Calculations on gaseous Rh(C4H6) (name: (butadiene)rhodium) with ωB97M-V without VV10//ωB97X-D3(BJ) (remark: not checked against measurements) yield a rotationally averaged electronic polarisability in the static limit of 12.2 Å3. Calculations on Fe in an interstitial position in 4H-carborundum (net spin 0 μB at charge +2 and 1 μB at charge +1, in a metastable form at charge +1) with hybrid DFT (HSE06) (remark: a lower electronic state was found; from an extrapolated curve; such barriers missed their lab check, and real ones can be far lower) yield a classical barrier to electron trapping by the defect in charge state +2, from configuration-coordinate curves of 1.57 eV. Calculations on the reaction O-Mo(NMe2)3* → O-Mo(NMe2)(NMeCH2)* + HNMe2 (hydrogen transfer between ligands; following O-H* + Mo(NMe2)4 → O-Mo(NMe2)3* + HNMe2; the grafted Mo is bonded to one O of the surface) on α-cristobalite SiO₂(101) with 4.9 Q3 silanols (single Si-OH) per nm² (1.63 nm² cell) with ωB97M-V//r²SCAN+rVV10 (remark: not checked against measurements) yield an E_rxn to fully separated products of 1.40 eV, an energy change of reaction up to the adsorbed products of 0.30 eV and a ΔE_des of the gaseous product of 1.10 eV. Calculations on *MoO₂I → *MoOI + *O over Mo(110) with r²SCAN+rVV10//rev-vdW-DF2 (remark: the same calculation in rev-vdW-DF2 missed its lab check; a bond is so stretched that an adsorbate may be little more than its pieces; the saddle has no imaginary mode on a rigid slab; an earlier saddle may be higher) yield an intrinsic activation energy of the surface step, from the adsorbed reactant of 0.30 eV. With ωB97M-V/SMD//B3LYP-D4 with no outer waters, we obtain for the reaction [Ti(OH)₄(H₂O)₂] + C₅H₉NO₄ ⇌ [Ti(C₅H₇NO₄)(OH)₂(H₂O)] + 3 H₂O in aqueous solution (ligand, in any protonation state: L-glutamate) (remark: not checked against measurements, and ωB97M-V/SMD's mean absolute error on binding constants is 8.1 log units) a log10(Keq) at T = 25 °C of 8.8 and a ΔG° of reaction at 25 °C of -50.5 kJ/mol. Calculations on a 5-atom Ta cluster on bare TaC(100) (lowest form found, unreacted with the surface) with r²SCAN+rVV10 (remark: this method missed its lab check) yield a cluster binding energy per atom vs. separated adatoms on the surface (positive = bound) of 1.67 eV, an adatom detachment energy (one atom, final state an isolated adatom) of 1.43 eV, an E/atom above the bulk metal of 1.40 eV and an Eb/n relative to isolated gas-phase atoms (positive = bound) of 6.90 eV. With ωB97X-D3(BJ), we obtain for gaseous [AlH3]2 (name: aluminium trihydride dimer) a charge on each aluminum atom by Hirshfeld partitioning of 0.40 e, a least positive Hirshfeld charge at a single H center of -0.15 e and a most positive Hirshfeld charge on a single H atom of -0.10 e. With DFT (LDA), we obtain for perovskite SrHfO3 with 1 Y for Hf and 1 interstitial H in 8 formula units (lowest arrangement found, stress-free, space group P1, pseudocubic axes a ≤ b ≤ c) (remark: the same calculation in PBEsol on the r2SCAN+rVV10 structure missed its lab check) an electronic dielectric constant along a of 4.40, a high-frequency dielectric constant along b of 4.31 and an ε^∞_cc of 4.41. Calculations on the aqueous cleavage of the Ge-Si bond of Ge(OH)2F-SiH3 (a cluster model of SiGe) by HF2⁻ (3 further explicit waters, etchant at 1 mol/L, associative path) with ωB97M-V/SMD//B3LYP-D4 (remark: this method missed its lab check; B3LYP-D4 and ωB97M-V disagree, so the saddle may be misplaced; ωB97M-V's barriers for Ge and SiGe are far above those from measured etch rates) yield a gas-phase electronic contribution to the activation free energy at 25 °C of 22.9 kJ/mol, an implicit solvation term in ΔG‡ (25 °C) of 66.8 kJ/mol, a ZPE part of the Gibbs barrier (25 °C) of 8.5 kJ/mol, a thermal enthalpy part of the Gibbs energy barrier at 25 °C of -0.7 kJ/mol and a -TΔS term in the Gibbs free energy barrier at 25 °C of 54.7 kJ/mol. Calculations on anatase TiO₂:Sr,H (1 Sr replacing Ti, 2 interstitial H, 16-formula-unit cell) (lowest arrangement found, stress-free, space group C2) with r²SCAN+rVV10 (remark: not checked against measurements) yield an average distance from Ti to its bonded neighbors of 1.940 Å, a shortest bond distance involving titanium of 1.795 Å, an effective number of nearest neighbors around Ti of 5.7, a Δr_max(Ti) from the ideal site of 0.22 Å, an average distance from Sr to its bonded neighbors of 2.388 Å and a shortest bond distance involving strontium of 2.375 Å. With r²SCAN+rVV10, we obtain for La in place of Zr at the 180° domain wall on (010) in polar orthorhombic (Pca21) ZrO2 (with the tetragonal pattern reversed and the polar layers in register, which is locally Pbca, charge -1, defect at (0, 0, 0) of the non-polar parent's cell, one defect per 54 Å² of wall) (remark: not checked against measurements; uncorrected for its images' field, which can attract the wall) a trapping energy of the defect at the domain wall, positive if attractive of 0.083 eV and a magnitude of ΔE between the domains on either side of the wall of 0.000 eV. Calculations on OH on an initially clean (101̄0) surface of GaN (coverage 1.01 per nm², intact) with rev-vdW-DF2//r²SCAN+rVV10 (remark: not checked against measurements) yield a binding energy to the surface (negative if bound) of -2.81 eV.